{"formula": "M-phase (P21/c) ZrO2 (-111) film with 6 layers of metal ions and vacuum on both sides", "case": "bare, defects per 44 Å²: 2 Gd on Zr and 1 V_O, dopant position: cation layer 1 (surface)", "xc": "PBEsol on r²SCAN+rVV10 geometries", "remark": "the same calculation in r2SCAN+rVV10 missed its lab check", "dopant segregation energy relative to the middle of the slab (negative = favorable) [eV per Gd]": -0.992}